First-principles data

a single Cu adatom on Ru(0001) with Mo in a quarter of its top layer was studied in transition-state theory on RPBE with r2SCAN+rVV10's prefactor (remark: not checked against measurements; the added element's arrangement is assumed), where its Γ_hop per path in the easiest direction at 25 °C equals 1.6e+09 s⁻¹, its Γ_hop per path in the easiest direction at 100 °C equals 6.6e+09 s⁻¹, its Γ_hop per path in the easiest direction at 250 °C equals 3.4e+10 s⁻¹ and its Γ_hop per path in the easiest direction at 400 °C equals 8.3e+10 s⁻¹. a single copper adatom on copper (111) with tin on a quarter of the top-layer lattice sites was studied in transition-state theory on r2SCAN+rVV10 (remark: not checked against measurements; the added element's arrangement is assumed), where its Γ_hop per path in the easiest direction at 25 °C equals 370000 s⁻¹, its Γ_hop per path in the easiest direction at 100 °C equals 8.9e+06 s⁻¹, its Γ_hop per path in the easiest direction at 250 °C equals 3.3e+08 s⁻¹ and its Γ_hop per path in the easiest direction at 400 °C equals 2.5e+09 s⁻¹. Within transition-state theory on r2SCAN+rVV10, an isolated W adatom on Mo(110) under 3% biaxial tensile strain (remark: not checked against measurements) is found to have a Γ_hop per path in the easiest direction at 25 °C of 0.41 s⁻¹, a Γ_hop per path in the easiest direction at 100 °C of 140 s⁻¹, a Γ_hop per path in the easiest direction at 250 °C of 100000 s⁻¹ and a Γ_hop per path in the easiest direction at 400 °C of 4e+06 s⁻¹. a single Cu adatom on Co(0001) under 1.5% of biaxial tension was studied in transition-state theory on r2SCAN+rVV10 with RPBE's prefactor (remark: not checked against measurements; only a scale, as the barrier is under 3 kT), where its Γ_hop per path in the easiest direction at 25 °C equals 1.1e+11 s⁻¹, its Γ_hop per path in the easiest direction at 100 °C equals 1.9e+11 s⁻¹, its Γ_hop per path in the easiest direction at 250 °C equals 3.6e+11 s⁻¹ and its Γ_hop per path in the easiest direction at 400 °C equals 5e+11 s⁻¹. a single Cu adatom on Ir(111) covered by one pseudomorphic Pt layer was studied in transition-state theory on r2SCAN+rVV10 (remark: not checked against measurements; the added element's arrangement is assumed; only a scale, as the barrier is under 3 kT), where its Γ_hop per path in the easiest direction at 400 °C equals 1.2e+11 s⁻¹. a single Ru adatom on Ta(110) covered by one pseudomorphic W layer was studied in transition-state theory on PBEsol with r2SCAN+rVV10's prefactor (remark: not checked against measurements; the added element's arrangement is assumed), where its Γ_hop per path in the easiest direction at 25 °C equals 0.0041 s⁻¹, its Γ_hop per path in the easiest direction at 100 °C equals 3.2 s⁻¹, its Γ_hop per path in the easiest direction at 250 °C equals 6400 s⁻¹ and its Γ_hop per path in the easiest direction at 400 °C equals 430000 s⁻¹. Within transition-state theory on rev-vdW-DF2 with r2SCAN+rVV10's prefactor, a single Ir adatom on clean TiN(100) (remark: the same calculation in r2SCAN+rVV10 missed its lab check on barriers) is found to have a Γ_hop per path in the easiest direction at 25 °C of 150 s⁻¹, a Γ_hop per path in the easiest direction at 100 °C of 14000 s⁻¹, a Γ_hop per path in the easiest direction at 250 °C of 2.5e+06 s⁻¹ and a Γ_hop per path in the easiest direction at 400 °C of 4.4e+07 s⁻¹. Within transition-state theory on PBEsol, a graphene-supported single P adatom (remark: the same calculation in r2SCAN+rVV10 missed its lab check on barriers; functionals disagree on its spin; the prefactor is assumed, and may be tenfold off) is found to have a Γ_hop per path in the easiest direction at 25 °C of 1.2e+07 s⁻¹, a Γ_hop per path in the easiest direction at 100 °C of 2.1e+08 s⁻¹, a Γ_hop per path in the easiest direction at 250 °C of 5.9e+09 s⁻¹ and a Γ_hop per path in the easiest direction at 400 °C of 4.1e+10 s⁻¹. Within transition-state theory on r2SCAN+rVV10, a single tungsten adatom on tungsten (110) with palladium on a quarter of the top-layer lattice sites (remark: not checked against measurements; the added element's arrangement is assumed) is found to have a Γ_hop per path in the easiest direction at 25 °C of 8.3e-13 s⁻¹, a Γ_hop per path in the easiest direction at 100 °C of 6.5e-08 s⁻¹, a Γ_hop per path in the easiest direction at 250 °C of 0.025 s⁻¹ and a Γ_hop per path in the easiest direction at 400 °C of 31 s⁻¹.